{"compound": "HfMoSi", "space_group": "P3m1", "method": "r²SCAN", "incompressibility [GPa]": 151}